crystal & space group & system & functional & remark & result \\
\hline
Lu$_{3}$Ni$_{2}$Si$_{3}$ & Cmcm, orthorhombic & - & GGA-PBE & - & max. atomic spin moment m$_{s}$ 0.000 μB \\
ordered InSe$_{0.5}$S$_{0.5}$ & - & two-dimensional crystal & HSE06@PBE & doubtful & VBM depth below vacuum 6.72 eV \\
AuMn$_{3}$Zn$_{2}$ & Cmmm, orthorhombic & +1.6% strain applied along the [001] axis & GGA-PBEsol & - & lattice constant a 3.811 Å; lattice parameter b 11.50 Å; c-axis lattice parameter 3.789 Å; ρ 9.852 g cm⁻³; average distance from each atom to its closest neighbor 2.659 Å; shortest bond length from Au to its first coordination sphere 2.687 Å \\
C$_{3}$Nb$_{2}$SiTa$_{2}$ & R3m, rhombohedral & -1.5% strain applied along the [0001] axis & MACE-MPA-0 (machine-learned potential) & - & volume 12.7 Å3/atom \\
ZnSiN2 & P3m1 & - & GGA-PBEsol & - & lowest ω$_{opt}$(Γ) (< 0 if imaginary) 160.5 cm^-1 \\
ScCu2InO4 & P-3m1 & - & HSE & - & calculated band gap 2.12 eV \\
AsGaInSb & C2/m, monoclinic & at 6 GPa & GGA-PBEsol & - & lattice constant a 5.812 Å; lattice parameter b 5.497 Å; c-axis lattice parameter 5.906 Å; ρ 7.615 g cm⁻³; average distance from each atom to its closest neighbor 2.748 Å; shortest bond length from Ga to its first coordination sphere 2.748 Å \\
NbO$_{6}$Sr$_{2}$Ti & Fm$\bar{3}$m, cubic & +1% strain applied along the [110] axis & PET-MAD-S 1.6 (machine-learned potential) & - & E$_{strain}$ 0.970 meV/atom; uniaxial normal stress (compression negative) 2.431 GPa \\